DFT results

a single Au adatom on Ag(111) under 1.5% of biaxial tension by r2SCAN+rVV10 → shortest interatomic distance to Ag at the equilibrium adsorption site (lowest in energy) 2.69 Å, adatom height at the lowest-energy site, relative to the outermost atom of the clean surface 2.03 Å, Bader charge q in the most favorable site -0.33 e, absolute Hirshfeld spin moment of the adatom at its most stable site 0.00 μ_B, relative energy of the hcp site with respect to the fcc site 0.016 eV